vdW-DF predicts that ScAlGa2N4 (R3m) (-0.8% biaxial strain in the (0001) plane) has an E(ε) − E(0) of 2.147 meV/atom and a mean in-plane normal stress in the tension-positive convention of -4.242 GPa.

LAK gives Li2PtC2 (P-3m1) (+0.5% uniaxial strain along [11-20]) an E(ε) − E(0) of 0.027 meV/atom and a uniaxial stress (tension positive) of 0.177 GPa.

DFT (PBE) gives CsO3Cl (Pmn21) (+1.5% biaxial strain in the (100) plane) an E(ε) − E(0) of 0.022 meV/atom and a mean in-plane normal stress in the tension-positive convention of 0.191 GPa.

PBE+D4 gives GaSb (+0.8% (110) biaxial strain) an E(ε) − E(0) of 1.986 meV/atom and a mean in-plane normal stress in the tension-positive convention of 0.780 GPa.